Relaxed structures from a DFT study of interstitial Cu at the 90° Shockley partial in Ge (Fd-3m)

They can include metastable forms and reference structures, such as a clean host or a free molecule. Learned potentials proposed many of the starting structures, and made any amorphous part.

The defect in the dipole's cell (CuGe576), relaxed in r2SCAN:
577
Lattice="19.6666 -19.7399 -0.006 21.9507 19.7399 -0.0039 0 0 16.0607" pbc="T T T"
Ge 17.189 -13.562 0.033
Ge 24.111 -13.551 0.038
Ge 19.499 -12.739 0.029
Ge 26.378 -12.675 0.032
Ge 12.451 -10.302 0.024
Ge 7.803 -6.951 0.047
Ge 10.134 -6.047 0.044
Ge 33.263 -3.042 0.031
Ge 29.546 2.822 -0.005
Ge 32.068 3.451 0.039
Ge 32.069 5.998 0.026
Ge 34.402 6.928 0.031
Ge 27.412 9.464 -0.004
Ge 29.756 10.284 0.024
Ge 15.848 12.694 0.016
Ge 22.719 12.748 0.026
Ge 18.118 13.563 0.021
Ge 25.031 13.569 0.039
Ge 21.943 -16.852 0.085
Ge 17.294 -16.024 0.065
Ge 10.122 -3.524 0.067
Ge 5.288 -2.87 0.103
Ge 39.681 -0.41 0.135
Ge 36.941 2.868 0.065
Ge 9.039 3.032 0.116
Ge 4.546 3.733 0.094
Ge 18.028 16.016 0.058
Ge 24.931 16.031 0.077
Ge 20.297 16.862 0.071
Ge 33.123 -0.627 0.17
Ge 2.601 0.425 0.176
Ge 37.342 0.411 0.16
Ge 28.863 0.457 0.22
Ge 4.952 -0.408 0.254
Ge 9.488 0.653 0.543
Ge 11.859 0.668 1.495
Ge 16.433 -0.418 1.773
Ge 18.788 0.409 1.845
Ge 29.779 -10.214 1.943
Ge 32.086 -7.07 1.933
Ge 27.531 -6.167 1.939
Ge 20.76 -3.708 1.919
Ge 27.609 -3.727 1.93
Ge 13.727 -3.635 1.9
Ge 29.909 -2.961 1.929
Ge 16.126 -2.869 1.9
Ge 23.086 -2.865 1.92
Ge 23.277 -0.404 1.898
Ge 25.588 0.444 1.894
Ge 19.089 2.862 1.901
Ge 26.037 2.888 1.938
Ge 12.305 3.05 1.867
Ge 21.419 3.707 1.919
Ge 14.617 3.756 1.884
Ge 14.679 6.196 1.925
Ge 16.981 6.995 1.947
Ge 10.123 7.111 1.942
Ge 12.435 10.253 1.942
Ge 13.669 -13.604 2.046
Ge 20.665 -13.562 2.043
Ge 15.993 -12.755 2.034
Ge 22.958 -12.731 2.039
Ge 15.968 -10.281 2.003
Ge 22.919 -10.274 1.998
Ge 18.296 -9.461 1.994
Ge 11.29 -9.431 2.033
Ge 25.209 -9.427 1.99
Ge 18.327 -6.995 1.957
Ge 25.232 -6.981 1.958
Ge 11.305 -6.92 2.038
Ge 20.655 -6.17 1.953
Ge 34.369 -6.249 2.021
Ge 13.661 -6.121 1.957
Ge 30.465 -0.563 2.004
Ge 28.422 3.736 1.98
Ge 21.541 6.171 1.953
Ge 28.521 6.193 2.001
Ge 30.906 6.909 2.025
Ge 23.87 7 1.966
Ge 17.005 9.441 1.982
Ge 30.924 9.42 2.03
Ge 23.911 9.466 1.998
Ge 19.297 10.283 1.992
Ge 26.24 10.284 2.011
Ge 19.262 12.74 2.026
Ge 26.219 12.757 2.041
Ge 21.557 13.57 2.038
Ge 18.484 -16.851 2.082
Ge 20.776 -16.02 2.084
Ge 6.595 -6.149 2.06
Ge 34.321 -3.822 2.063
Ge 6.517 -3.673 2.097
Ge 36.547 -2.895 2.067
Ge 8.834 -2.77 2.114
Ge 33.379 2.74 2.067
Ge 5.692 2.898 2.112
Ge 35.695 3.661 2.063
Ge 7.913 3.831 2.111
Ge 7.853 6.263 2.05
Ge 21.454 16.028 2.076
Ge 23.745 16.858 2.091
Ge 1.492 -0.416 2.178
Ge 36.229 -0.439 2.18
Ge 40.765 0.425 2.153
Ge 33.862 0.303 2.283
Ge 6.061 0.445 2.286
Ge 8.437 -0.326 2.479
Ge 12.924 -0.314 3.578
Ge 29.02 0.405 3.717
Ge 15.319 0.422 3.757
Ge 28.627 -7.025 3.945
Ge 30.944 -6.334 3.944
Ge 30.936 -3.942 3.915
Ge 17.271 -3.706 3.918
Ge 24.199 -3.694 3.933
Ge 19.627 -2.882 3.924
Ge 26.51 -2.869 3.92
Ge 12.56 -2.766 3.899
Ge 19.872 -0.423 3.878
Ge 26.707 -0.411 3.867
Ge 22.2 0.432 3.91
Ge 15.664 2.869 3.884
Ge 22.537 2.884 3.934
Ge 17.982 3.691 3.912
Ge 24.894 3.719 3.947
Ge 11.258 3.937 3.899
Ge 18.093 6.151 3.949
Ge 11.263 6.34 3.938
Ge 13.578 7.042 3.935
Ge 17.182 -13.566 4.047
Ge 19.494 -12.743 4.044
Ge 26.373 -12.687 4.047
Ge 12.451 -10.298 4.039
Ge 19.459 -10.28 4.007
Ge 26.338 -10.254 4.001
Ge 14.789 -9.46 4.006
Ge 21.77 -9.451 4
Ge 28.627 -9.442 3.956
Ge 14.819 -6.974 3.97
Ge 21.797 -6.991 3.966
Ge 17.17 -6.173 3.96
Ge 24.105 -6.152 3.96
Ge 29.583 2.812 3.95
Ge 32.068 3.494 4.048
Ge 32.066 6.023 4.042
Ge 25.019 6.186 3.978
Ge 34.4 6.934 4.044
Ge 20.402 6.992 3.964
Ge 27.364 7.012 4.009
Ge 13.58 9.463 3.952
Ge 20.44 9.454 3.996
Ge 27.407 9.483 4.028
Ge 15.875 10.265 3.991
Ge 22.75 10.283 4.009
Ge 29.758 10.284 4.04
Ge 15.843 12.699 4.029
Ge 22.722 12.746 4.041
Ge 18.113 13.566 4.037
Ge 21.942 -16.857 4.1
Ge 17.287 -16.029 4.08
Ge 24.106 -13.558 4.053
Ge 7.806 -6.951 4.062
Ge 10.136 -6.047 4.059
Ge 10.125 -3.524 4.082
Ge 33.152 -3.012 4.054
Ge 5.29 -2.87 4.118
Ge 36.93 2.863 4.082
Ge 9.04 3.032 4.13
Ge 4.544 3.728 4.109
Ge 25.033 13.569 4.054
Ge 18.018 16.02 4.077
Ge 24.934 16.03 4.091
Ge 20.29 16.861 4.089
Ge 39.645 -0.415 4.162
Ge 2.604 0.422 4.191
Ge 37.289 0.404 4.196
Ge 32.598 -0.624 4.252
Ge 4.955 -0.409 4.269
Ge 9.493 0.654 4.556
Ge 11.861 0.669 5.509
Ge 30.259 -0.594 5.555
Ge 16.423 -0.417 5.8
Ge 27.525 -6.179 5.949
Ge 20.762 -3.705 5.938
Ge 27.586 -3.739 5.926
Ge 13.725 -3.636 5.918
Ge 29.892 -3.003 5.889
Ge 16.124 -2.869 5.919
Ge 23.09 -2.862 5.939
Ge 23.327 -0.404 5.908
Ge 18.774 0.411 5.879
Ge 25.66 0.436 5.894
Ge 19.085 2.863 5.923
Ge 26.043 2.882 5.949
Ge 12.305 3.051 5.882
Ge 21.415 3.71 5.944
Ge 14.617 3.756 5.898
Ge 14.678 6.196 5.938
Ge 15.988 -12.758 6.049
Ge 15.966 -10.282 6.018
Ge 22.916 -10.276 6.013
Ge 29.778 -10.219 5.96
Ge 18.295 -9.462 6.009
Ge 11.288 -9.432 6.049
Ge 25.206 -9.432 6.004
Ge 32.092 -7.092 5.954
Ge 18.328 -6.995 5.973
Ge 25.226 -6.986 5.971
Ge 20.656 -6.169 5.969
Ge 34.359 -6.229 6.024
Ge 13.66 -6.122 5.973
Ge 28.446 3.664 5.97
Ge 28.53 6.142 6.001
Ge 21.538 6.173 5.973
Ge 30.902 6.908 6.045
Ge 16.981 6.992 5.959
Ge 23.866 7.003 5.988
Ge 10.123 7.106 5.958
Ge 17.007 9.437 5.99
Ge 30.921 9.419 6.048
Ge 23.91 9.468 6.016
Ge 12.438 10.236 5.964
Ge 19.297 10.282 6.005
Ge 26.235 10.297 6.036
Ge 19.264 12.739 6.038
Ge 18.484 -16.852 6.094
Ge 20.775 -16.021 6.097
Ge 13.662 -13.606 6.06
Ge 20.663 -13.563 6.057
Ge 22.957 -12.733 6.053
Ge 11.304 -6.921 6.055
Ge 6.597 -6.149 6.075
Ge 34.291 -3.791 6.059
Ge 6.521 -3.673 6.111
Ge 36.526 -2.886 6.078
Ge 8.837 -2.77 6.128
Ge 33.36 2.746 6.083
Ge 5.694 2.897 6.127
Ge 35.685 3.656 6.076
Ge 7.913 3.829 6.126
Ge 7.852 6.261 6.066
Ge 26.218 12.765 6.061
Ge 21.558 13.568 6.051
Ge 21.457 16.027 6.087
Ge 23.748 16.856 6.105
Ge 1.492 -0.418 6.189
Ge 36.121 -0.438 6.198
Ge 40.764 0.425 6.158
Ge 33.688 0.275 6.273
Ge 6.069 0.445 6.297
Ge 8.443 -0.326 6.492
Ge 12.916 -0.314 7.596
Ge 29.225 0.311 7.663
Ge 26.837 -0.409 7.843
Ge 15.307 0.425 7.778
Ge 30.948 -6.31 7.945
Ge 30.945 -3.907 7.912
Ge 17.274 -3.704 7.935
Ge 24.216 -3.687 7.946
Ge 19.631 -2.879 7.942
Ge 26.532 -2.859 7.928
Ge 12.557 -2.765 7.915
Ge 19.898 -0.421 7.894
Ge 22.242 0.429 7.921
Ge 29.625 2.762 7.949
Ge 15.659 2.872 7.902
Ge 22.55 2.884 7.949
Ge 17.977 3.693 7.93
Ge 11.257 3.935 7.915
Ge 19.462 -10.277 8.022
Ge 26.342 -10.249 8.016
Ge 14.791 -9.457 8.022
Ge 21.772 -9.448 8.015
Ge 28.632 -9.436 7.971
Ge 14.822 -6.972 7.985
Ge 21.803 -6.986 7.981
Ge 28.633 -7.017 7.958
Ge 17.173 -6.171 7.976
Ge 24.112 -6.146 7.975
Ge 24.909 3.714 7.961
Ge 18.09 6.152 7.965
Ge 25.024 6.18 7.992
Ge 11.262 6.337 7.955
Ge 13.579 7.034 7.953
Ge 20.399 6.994 7.981
Ge 27.375 6.988 8.009
Ge 13.584 9.451 7.97
Ge 20.439 9.455 8.01
Ge 27.412 9.467 8.036
Ge 15.876 10.261 7.996
Ge 22.749 10.284 8.025
Ge 15.845 12.695 8.024
Ge 18.114 13.565 8.045
Ge 21.946 -16.854 8.111
Ge 17.288 -16.026 8.092
Ge 17.184 -13.563 8.061
Ge 24.109 -13.555 8.067
Ge 19.496 -12.74 8.058
Ge 26.375 -12.684 8.062
Ge 12.453 -10.294 8.054
Ge 7.805 -6.951 8.078
Ge 10.134 -6.047 8.075
Ge 10.123 -3.524 8.098
Ge 33.176 -3.017 8.094
Ge 5.293 -2.871 8.131
Ge 36.931 2.868 8.092
Ge 9.039 3.032 8.147
Ge 32.081 3.506 8.068
Ge 4.548 3.731 8.123
Ge 32.073 6.031 8.062
Ge 34.405 6.941 8.061
Ge 29.757 10.284 8.057
Ge 22.723 12.746 8.055
Ge 25.033 13.571 8.072
Ge 18.018 16.019 8.078
Ge 24.937 16.031 8.105
Ge 20.29 16.861 8.094
Ge 39.637 -0.415 8.154
Ge 2.62 0.426 8.193
Ge 37.275 0.406 8.175
Ge 4.965 -0.409 8.277
Ge 32.708 -0.631 8.442
Ge 9.487 0.654 8.575
Ge 11.854 0.669 9.528
Ge 30.364 -0.638 9.566
Ge 16.427 -0.417 9.81
Ge 27.607 -3.727 9.938
Ge 13.725 -3.635 9.933
Ge 29.927 -3.025 9.915
Ge 16.124 -2.868 9.934
Ge 23.394 -0.402 9.912
Ge 18.781 0.412 9.886
Ge 25.758 0.426 9.887
Ge 19.087 2.864 9.936
Ge 12.303 3.05 9.899
Ge 14.613 3.758 9.918
Ge 15.972 -10.275 10.033
Ge 22.922 -10.27 10.028
Ge 29.778 -10.215 9.977
Ge 18.3 -9.456 10.025
Ge 25.213 -9.425 10.02
Ge 32.094 -7.084 9.96
Ge 18.334 -6.99 9.988
Ge 25.237 -6.978 9.986
Ge 34.378 -6.266 10.032
Ge 20.664 -6.163 9.985
Ge 27.538 -6.169 9.965
Ge 13.66 -6.121 9.988
Ge 20.774 -3.7 9.952
Ge 23.107 -2.856 9.951
Ge 26.071 2.877 9.958
Ge 28.475 3.649 9.965
Ge 21.418 3.71 9.954
Ge 28.541 6.13 10.005
Ge 14.676 6.198 9.96
Ge 21.54 6.173 9.986
Ge 16.979 6.995 9.973
Ge 23.869 7.001 10
Ge 10.122 7.109 9.974
Ge 17.006 9.439 10.002
Ge 23.91 9.466 10.031
Ge 12.438 10.242 9.973
Ge 19.297 10.282 10.018
Ge 26.24 10.283 10.047
Ge 19.266 12.737 10.047
Ge 18.49 -16.847 10.103
Ge 20.781 -16.016 10.109
Ge 13.674 -13.592 10.076
Ge 20.668 -13.558 10.071
Ge 15.998 -12.749 10.064
Ge 22.961 -12.727 10.068
Ge 11.29 -9.43 10.064
Ge 11.304 -6.92 10.07
Ge 6.595 -6.15 10.091
Ge 34.331 -3.842 10.066
Ge 6.518 -3.673 10.128
Ge 36.549 -2.898 10.089
Ge 8.834 -2.771 10.145
Ge 40.793 0.432 10.136
Ge 33.39 2.763 10.103
Ge 5.692 2.898 10.142
Ge 35.707 3.673 10.092
Ge 7.912 3.831 10.142
Ge 7.852 6.263 10.082
Ge 30.907 6.911 10.062
Ge 30.922 9.421 10.064
Ge 26.219 12.756 10.075
Ge 21.559 13.569 10.063
Ge 21.46 16.026 10.093
Ge 23.75 16.859 10.113
Ge 1.51 -0.415 10.183
Ge 36.215 -0.438 10.213
Ge 6.062 0.445 10.315
Ge 33.844 0.318 10.352
Ge 8.437 -0.327 10.51
Ge 12.916 -0.315 11.61
Ge 29.35 0.329 11.694
Ge 15.309 0.423 11.789
Ge 30.986 -3.914 11.939
Ge 17.277 -3.702 11.947
Ge 26.555 -2.852 11.944
Ge 12.556 -2.766 11.931
Ge 19.91 -0.421 11.895
Ge 26.928 -0.41 11.858
Ge 22.259 0.426 11.912
Ge 15.662 2.87 11.916
Ge 17.978 3.696 11.942
Ge 11.256 3.937 11.931
Ge 19.468 -10.27 12.037
Ge 26.345 -10.244 12.033
Ge 14.794 -9.454 12.037
Ge 21.779 -9.441 12.031
Ge 28.634 -9.426 11.988
Ge 14.823 -6.97 12
Ge 21.812 -6.98 11.996
Ge 28.641 -7.005 11.979
Ge 30.962 -6.312 11.962
Ge 17.175 -6.169 11.989
Ge 24.124 -6.138 11.991
Ge 24.233 -3.678 11.959
Ge 19.634 -2.877 11.952
Ge 29.656 2.781 11.958
Ge 22.554 2.882 11.957
Ge 24.913 3.709 11.963
Ge 18.089 6.156 11.98
Ge 25.026 6.175 12.003
Ge 11.262 6.34 11.971
Ge 13.575 7.047 11.971
Ge 20.399 6.995 11.994
Ge 27.382 6.97 12.02
Ge 13.579 9.469 11.99
Ge 20.438 9.457 12.025
Ge 27.415 9.455 12.05
Ge 15.88 10.254 12.014
Ge 22.748 10.285 12.039
Ge 15.855 12.683 12.043
Ge 21.943 -16.853 12.128
Ge 17.304 -16.016 12.107
Ge 17.194 -13.555 12.077
Ge 24.11 -13.553 12.083
Ge 19.505 -12.733 12.073
Ge 26.376 -12.68 12.078
Ge 12.457 -10.29 12.07
Ge 7.803 -6.953 12.094
Ge 10.133 -6.049 12.09
Ge 10.121 -3.525 12.114
Ge 33.239 -3.062 12.085
Ge 5.288 -2.869 12.147
Ge 39.721 -0.411 12.145
Ge 37.405 0.429 12.147
Ge 36.952 2.877 12.106
Ge 32.105 3.516 12.086
Ge 4.545 3.732 12.139
Ge 32.083 6.038 12.077
Ge 34.414 6.946 12.078
Ge 29.756 10.281 12.073
Ge 22.72 12.748 12.07
Ge 18.123 13.557 12.058
Ge 25.031 13.571 12.083
Ge 18.038 16.009 12.09
Ge 24.932 16.032 12.119
Ge 20.306 16.859 12.105
Ge 2.603 0.425 12.212
Ge 9.038 3.033 12.163
Ge 4.953 -0.408 12.295
Ge 32.851 -0.675 12.395
Ge 9.486 0.655 12.59
Ge 30.6 -0.593 13.545
Ge 11.855 0.669 13.542
Ge 16.429 -0.418 13.819
Ge 13.725 -3.636 13.947
Ge 29.967 -2.952 13.91
Ge 16.125 -2.869 13.946
Ge 23.387 -0.406 13.91
Ge 18.783 0.412 13.888
Ge 25.751 0.433 13.865
Ge 19.089 2.865 13.947
Ge 12.304 3.05 13.913
Ge 14.615 3.757 13.93
Ge 15.974 -10.273 14.048
Ge 22.927 -10.264 14.044
Ge 29.78 -10.211 13.992
Ge 18.302 -9.455 14.039
Ge 25.219 -9.414 14.035
Ge 32.09 -7.059 13.996
Ge 18.334 -6.989 14.002
Ge 25.249 -6.963 14.003
Ge 20.663 -6.164 13.997
Ge 13.66 -6.122 14.003
Ge 27.552 -6.138 13.986
Ge 20.774 -3.7 13.963
Ge 27.646 -3.688 13.956
Ge 23.108 -2.861 13.962
Ge 26.059 2.88 13.971
Ge 28.463 3.622 13.978
Ge 21.42 3.709 13.963
Ge 28.545 6.112 14.024
Ge 14.677 6.198 13.971
Ge 21.541 6.172 13.998
Ge 16.979 6.997 13.992
Ge 23.87 7 14.011
Ge 10.123 7.113 13.99
Ge 17.005 9.442 14.025
Ge 23.91 9.466 14.043
Ge 12.435 10.261 13.999
Ge 19.297 10.283 14.036
Ge 18.49 -16.847 14.124
Ge 20.78 -16.016 14.128
Ge 13.682 -13.59 14.091
Ge 20.67 -13.556 14.088
Ge 16.003 -12.745 14.08
Ge 22.963 -12.723 14.084
Ge 11.289 -9.434 14.08
Ge 11.304 -6.922 14.085
Ge 34.388 -6.274 14.051
Ge 6.593 -6.148 14.106
Ge 34.356 -3.858 14.083
Ge 6.515 -3.672 14.143
Ge 36.573 -2.904 14.096
Ge 33.41 2.741 14.106
Ge 35.713 3.678 14.109
Ge 7.853 6.265 14.097
Ge 30.908 6.903 14.078
Ge 30.921 9.416 14.08
Ge 26.238 10.287 14.055
Ge 19.264 12.739 14.069
Ge 26.217 12.759 14.086
Ge 21.557 13.571 14.082
Ge 21.457 16.029 14.117
Ge 23.747 16.859 14.134
Ge 8.832 -2.77 14.159
Ge 1.5 -0.414 14.215
Ge 36.374 -0.434 14.159
Ge 34.073 0.333 14.225
Ge 40.78 0.429 14.18
Ge 5.691 2.899 14.158
Ge 7.912 3.832 14.158
Ge 6.057 0.445 14.331
Ge 8.434 -0.326 14.525
Ge 12.921 -0.314 15.623
Cu 30.953 -0.138 15.765
Ge 15.315 0.423 15.802
Ge 12.557 -2.765 15.945
Ge 19.9 -0.423 15.9
Ge 22.244 0.426 15.914
Ge 15.663 2.87 15.929
Ge 11.257 3.936 15.945
Ge 26.349 -10.238 16.048
Ge 21.773 -9.45 16.046
Ge 28.639 -9.415 16.001
Ge 14.82 -6.974 16.014
Ge 21.8 -6.99 16.011
Ge 28.65 -6.99 15.994
Ge 17.172 -6.173 16.003
Ge 24.108 -6.154 16.007
Ge 30.957 -6.239 15.991
Ge 30.977 -3.817 15.975
Ge 17.274 -3.705 15.96
Ge 24.208 -3.699 15.977
Ge 19.632 -2.88 15.964
Ge 26.527 -2.895 15.973
Ge 26.649 -0.442 15.95
Ge 22.55 2.881 15.97
Ge 17.98 3.694 15.956
Ge 24.907 3.712 15.982
Ge 18.091 6.154 15.996
Ge 25.026 6.179 16.016
Ge 11.263 6.339 15.984
Ge 13.578 7.041 15.983
Ge 20.401 6.994 16.009
Ge 27.378 6.984 16.028
Ge 13.582 9.461 16.001
Ge 20.438 9.456 16.042
Ge 15.878 10.261 16.038
Ge 19.463 -10.277 16.052
Ge 14.79 -9.461 16.052
Ge 22.749 10.285 16.054
